Calculated properties

* LaLuOs4P4 (space group P4/mmm): r²SCAN magnetization M 0.0 Bohr magnetons per atom